First-principles data

G0W0 from r2SCAN run on HgAg2GeTe4 (I-4) finished: calculated excess of the least direct gap over the band gap by G0W0, before the exciton = 0.00 eV
r²SCAN run on PbMnO(BO3) (Pnma) finished: formation energy = -2.09 eV/atom